{"compound": "hydroxylated m-HfO₂(-111) with terminal and bridging OH coverages of 2.3 and 2.3 nm⁻²", "system": "surface O atom (bonded to 3 Hf, and to Si of the adsorbate; 1.0 Å below the adsorbate-free surface's top heavy atom) beside intact adsorbed Si(nPr)(OMe)3, adsorbed at an areal density of 0.76/nm²", "method": "r2SCAN on r2SCAN+rVV10 geometries", "O Bader charge (ground state) [e]": -1.49, "Bader charge on O in the core-hole state, including the charge of the hole [e]": -0.89}